First-principles data

With B2GP-PLYP-D3(BJ)//ωB97X-D3(BJ), we obtain for dissociative ionization of gas-phase RuCl(OH) by electron impact to give Ru(OH)⁺ + Cl + 2e⁻ (remark: not checked against measurements) a thermochemical threshold energy at 0 K of 11.81 eV.